Calculated properties

Cs2ZnTiSe4 [C222] was studied in r2SCAN+rVV10, where its calculated energy gap equals 0.90 eV. MgTiNi2Bi2 [I-42d] was studied in hybrid DFT (HSE06), where its calculated energy gap equals 0.45 eV. Within hybrid DFT (HSE06), FeTl3I2F4 [P4/mmm, no. 123] is found to have a calculated energy gap of 1.61 eV. Ir7Rh2C [P-6m2, no. 187] was studied in DFT (r2SCAN), where its calculated energy gap equals 0.00 eV. Within hybrid DFT (HSE06), Zn3LaN3 [P63/m, no. 176] is found to have a calculated energy gap of 1.73 eV. RbNb3O8 [Cmcm] was studied in hybrid DFT (HSE06), where its calculated energy gap equals 4.09 eV. Within hybrid DFT (HSE06), rhombohedral NbLiO3 [R3c, no. 161] is found to have a calculated energy gap of 5.04 eV. In the lab, it shows an optical gap of 3.9 eV (single crystal). CdWAs2 [P-6m2, no. 187] was studied in hybrid DFT (HSE06), where its calculated energy gap equals 0.00 eV. Within r2SCAN+rVV10, AgBrCl [I4/mmm, no. 139] is found to have a calculated energy gap of 1.00 eV. Nb2O7Te [C2, no. 5] was studied in hybrid DFT (HSE06), where its calculated energy gap equals 3.74 eV. Within hybrid DFT (HSE06), Zr2Ba3O7 [I4/mmm, no. 139] is found to have a calculated energy gap of 4.69 eV. Within hybrid DFT (HSE06), Na2PdBr4 [C2/m] is found to have a calculated energy gap of 2.29 eV. Within DFT (r2SCAN), Al7Be2C [P-3m1, no. 164] is found to have a calculated energy gap of 0.00 eV. LiTeF5 [C2] was studied in DFT (LDA), where its calculated energy gap equals 5.18 eV. Within hybrid DFT (HSE06), ZnLi2Ge [F-43m, no. 216] is found to have a calculated energy gap of 0.36 eV. Within r2SCAN+rVV10, PdBr2 [Pnnm, no. 58] is found to have a calculated energy gap of 0.68 eV.